{"formula": "4H(b)-tantalum diselenide", "case": "V_Ta^× defect (site 1 of 2), supercell of 36 atoms", "xc": "r2SCAN+D3(BJ)", "average outward displacement of the defect's nearest neighbors [angstrom]": -0.083, "largest displacement magnitude among host-lattice atoms [angstrom]": 0.098}